Simulation summary

DFT-PBE predicts that the (001) surface of RuNiGe₂ [P2₁/m] (18.9-Å-thick slab) has a workfunction of 4.46 eV.